First-principles data

## BiKTe2 (R-3m)
rev-vdW-DF2 results
V/N: 36.8 Å³ per atom